Calculated properties

DFT-r2SCAN run on Ga2SiO5 in P321 finished: formation energy = -2.41 eV per atom